Computed values

r²SCAN+rVV10 gives triclinic AgSBr3 [P-1] a net magnetic moment μ of 0.06 μ_B/atom.

r2SCAN predicts that tetragonal FeAg2GeS4 [I-42m] has an effective mass of electrons of 3.90 m0.

r2SCAN gives CsPaB2O6 [Pmn21] a principal component of the electric field gradient at the boron site of 3.06 ×10²¹ V/m², a (V_xx − V_yy)/V_zz at the B site of 0.22, a magnitude of the B quadrupole coupling constant of 3.00 MHz and a highest B NQR frequency of 1.51 MHz.

r²SCAN+rVV10 predicts that triclinic C16H12Cl2O2S [P-1] has an average net Bader charge per C atom of 0.05 e, an average net Bader charge per H atom of 0.07 e, an average net Bader charge per O atom of -1.24 e, an average net Bader charge per S atom of 1.39 e and an average net Bader charge per Cl atom of -0.26 e.

r²SCAN+rVV10 gives monoclinic C4H4Br2CuN8O6 [P21/c] a C11 of 120 GPa, a C12 of 46.5 GPa, a C13 of 15.7 GPa, a C22 of 46.0 GPa, a C23 of 14.5 GPa and a C33 of 31.4 GPa.

r2SCAN predicts that Y2Ni2Zn [C2/c] has a principal component of the electric field gradient at the yttrium site of 5.29 ×10²¹ V/m², a (V_xx − V_yy)/V_zz at the Y site of 0.47, a principal component of the electric field gradient at the nickel site of 4.16 ×10²¹ V/m², a (V_xx − V_yy)/V_zz at the Ni site of 0.21, a magnitude of the Ni quadrupole coupling constant of 16.3 MHz and a highest Ni NQR frequency of 8.20 MHz.

r2SCAN gives monoclinic scandium disilicide [C2/m] an interband imaginary permittivity ε″ at 0.5 eV of 65, an interband imaginary permittivity ε″ at 0.75 eV of 50, an interband imaginary permittivity ε″ at 1 eV of 37, an interband imaginary permittivity ε″ at 1.25 eV of 31, an interband imaginary permittivity ε″ at 1.5 eV of 28 and an interband imaginary permittivity ε″ at 2 eV of 21.

r²SCAN+rVV10 gives tetragonal ZrCs2I2Br4 [I4/mmm] a nearest-neighbour bond length d(Zr–Br) of 2.63 Å, a nearest-neighbour bond length d(Zr–I) of 2.87 Å and a nearest-neighbour bond length d(Cs–Br) of 3.92 Å.

r²SCAN+rVV10 predicts that tetragonal strontium monofluoride [P4/nmm] has a mean Sr Bader volume of 36.8 Å3 and a mean F Bader volume of 16.3 Å3.

r2SCAN predicts that Ra2InO3Cl [P4/nmm] has a C11 of 118 GPa, a C12 of 69.0 GPa, a C13 of 40.5 GPa, a C33 of 86.2 GPa, a C44 of 26.2 GPa and a C66 of 60.2 GPa.

r2SCAN gives tetragonal OsNa3H7 [P42/mnm] a dE_g/dP of 41.3 meV/GPa, a computed change in band gap per unit volumetric strain of -1.30 eV, a computed V(∂E_g^dir/∂V) of -1.30 eV and a bulk modulus −V(∂P/∂V) of 31.5 GPa.

r2SCAN predicts that Mg3Au2Ga [Immm] has an Au 5d orbital occupancy per atom of 9.8, an occupied Au 5d band center relative to the Fermi level of -5.24 eV, a Ga 4s orbital occupancy per atom of 1.6, an occupied Ga 4s band center relative to the Fermi level of -6.44 eV, a Ga 4p orbital occupancy per atom of 3.1 and an occupied Ga 4p band center relative to the Fermi level of -3.33 eV.